Calculated properties

When a gain peak (mostly the wag of NH2 bonded to Mo and Si) in the infrared difference spectrum (after less before, reacting groups only, field normal to the surface, 20 cm-1 line width) of the step Mo(CO)6 → Mo(CO)5* + CO on (0001) surface of β-Si3N4 bearing 6.0 NH2 and 6.0 NH per square nanometer (1.5 nm² cell) is calculated with r²SCAN+rVV10 (remark: such values missed their lab check in r2SCAN+rVV10; the product may have lower forms), the harmonic vibrational frequency is 1004 cm^-1. When the band of the Si-H stretch of SiH2 bonded to I and O (2 modes per cell) at the reacting site after the step O-H* + SiH2I2 → O-SiH2I* + HI on amorphous SiO2 with 4.1 OH per nm² (1.5 nm² cell) is calculated with r²SCAN+rVV10 (remark: such values missed their lab check in r2SCAN+rVV10; one small patch, and a learned potential made the glass; the product may have lower forms), the harmonic freq. (intensity-weighted avg.) is 2265 cm^-1, the ν_anh (Morse estimate) is 2189 cm^-1 and the ω_harm (D in place of H) is 1629 cm^-1.